| Formula | Case | Theory | E_HOMO − E_vac of the slab after the reaction step with any gaseous product removed [eV] | Vacuum-referenced LUMO level of the slab after the step and desorption of any gaseous product [eV] | Post-step minus pre-step surface dipole moment per cell (outward positive, any released gas excluded) [e Å] |
|---|---|---|---|---|---|
| α-cristobalite SiO2(101) with a single-silanol density of 4.9 nm⁻² | reaction Zr-O-H* + GaMe3 → Zr-O-GaMe2* + CH4 (next cycle's ligand exchange; following O-H* + ZrCl4 → O-ZrCl3* + HCl and then O-ZrCl3* + H2O → O-ZrCl2(OH)* + HCl and then O-ZrCl2(OH)* + H2O → O-ZrCl(OH)2* + HCl and then O-ZrCl(OH)2* + H2O → O-Zr(OH)3* + HCl; the grafted Zr is bonded to one O and one OH of the surface), 1.63 nm² supercell | r²SCAN+rVV10 | -6.70 | -1.62 | -0.27 |